* Mg-Ti co-doped h-BN-like AlN (16.7% Mg, 16.7% Ti of cation sites), constrained to be planar, ε_xx = ε_yy = +1% referred to the wurtzite phase's (0001) plane, one SQS realization, Al32Mg8Ti8N48: r²SCAN+rVV10 (remark: not checked against measurements) total energy relative to the wurtzite-structure film 185.0 meV per formula unit
* Zn-Ti co-doped h-BN-like AlN (16.7% Zn, 16.7% Ti of cation sites), constrained to be planar, ε_xx = ε_yy = -2% referred to the wurtzite phase's (0001) plane, one SQS realization, Al32Zn8Ti8N48: r2SCAN meta-GGA (remark: not checked against measurements) total energy relative to the wurtzite-structure film 482.9 meV per formula unit
* Mg-Si co-doped h-BN-like AlN (8.33% Mg, 8.33% Si of cation sites), constrained to be planar, ε_xx = ε_yy = -1% referred to the wurtzite phase's (0001) plane, one SQS realization, Al40Mg4Si4N48: GGA-PBEsol (remark: not checked against measurements) total energy relative to the wurtzite-structure film 459.3 meV per formula unit
* Mg-Hf co-doped h-BN-like AlN (16.7% Mg, 16.7% Hf of cation sites), constrained to be planar, ε_xx = ε_yy = -1% referred to the wurtzite phase's (0001) plane, one SQS realization, Al32Mg8Hf8N48: GGA-PBEsol (remark: not checked against measurements) total energy relative to the wurtzite-structure film 290.3 meV per formula unit
* Zn-Ti co-doped h-BN-like GaN (16.7% Zn, 16.7% Ti of cation sites), constrained to be planar, ε_xx = ε_yy = -2% referred to the wurtzite phase's (0001) plane, one SQS realization, Ga32Zn8Ti8N48: r²SCAN+rVV10 (remark: not checked against measurements) total energy relative to the wurtzite-structure film 519.4 meV per formula unit
* Zn-Hf co-doped h-BN-like AlN (16.7% Zn, 16.7% Hf of cation sites), constrained to be planar, ε_xx = ε_yy = +1% referred to the wurtzite phase's (0001) plane, one SQS realization, Al32Zn8Hf8N48: HSE06 on r²SCAN+rVV10 geometries (remark: not checked against measurements) total energy relative to the wurtzite-structure film 261.0 meV per formula unit
* Mg-Si co-doped h-BN-like AlN (16.7% Mg, 16.7% Si of cation sites), constrained to be planar, ε_xx = ε_yy = +1% referred to the wurtzite phase's (0001) plane, one SQS realization, Al32Mg8Si8N48: HSE06 on r²SCAN+rVV10 geometries (remark: not checked against measurements) total energy relative to the wurtzite-structure film 364.2 meV per formula unit